[BEEF-vdW against the same mixture relaxed again] YTa2Ga4 (space group I4/mmm, No. 139), compare: mixture: ΔE vs. competing-phase mixture (BEEF-vdW) = 24 meV per atom
[BEEF-vdW against the same mixture relaxed again] Y4Al2O9 (space group P21/c), compare: mixture: ΔE vs. competing-phase mixture (BEEF-vdW) = -12 meV per atom
[BEEF-vdW against the same mixture relaxed again] CaAg2(CO3)2 (space group P-1, No. 2), compare: mixture (remark: relaxed again to a volume 10% larger than its try's): ΔE vs. competing-phase mixture (BEEF-vdW) = 16 meV per atom